Calculated properties

clean Al(100) surface after addition of 3.1 Cl/nm², recoil ejection of AlCl from the surface, kick along the outward normal to the group fragment of 1 Al and 1 Cl as a whole, which has 1 Al-Al and 2 Al-Cl bonds to the surface and whose Al lies 1.87 Å below the highest atom, 1.27 nm² cell at 0 K | r2SCAN molecular dynamics (remark: this method missed its lab check on differences between elements' cohesive energies; the threshold for a recoil of one of its atoms alone could be quite different) | recoil energy threshold: 4.88 eV | Eth(recoil)/E_removal(frozen atoms): 1.62
O vacancy near the SiO2/polar-Al0.25Ga0.75N interfaces, within amorphous SiO2, 3.6 Å from interface 1 (Al0.25Ga0.75N (0001), metal face, against SiO2), 2 Si neighbours at the site | HISS (remark: one site in one model; shallow levels aren't counted) | energetically favoured charge state with EF at the top of the Al0.25Ga0.75N valence band: 2 e | stable charge state at the CBM of Al0.25Ga0.75N: 0.00 e
pristine Cu(100) slab, band of the Cu-O stretch of O bonded to Cu and Mo (one mode per cell) at the reacting site after the step MoO2Cl2 → MoO2Cl* + Cl*, simulation cell of 1.0 nm² | r2SCAN+rVV10 (remark: the product may have lower forms) | mean length of the bonds involved in the stretch: 2.005 angstrom | bond-parallel Cartesian force constant k∥ between the two bonded atoms: 3.0 eV/Å²
m-HfO2(-111) fluorinated to 18.3 F atoms/nm², recoil ejection of HfF5 from the surface, whole HfF5 group kicked away from the surface along its normal, ligands shared with neighbours included, 3 Hf-O and 7 F-Hf surface bonds, Hf 1.78 Å below the topmost atom, 1.31 nm² slab cell at 0 K | r2SCAN (remark: not checked against measurements) | single-point removal energy of neutral HfF5 with no geometry optimization: 19.29 eV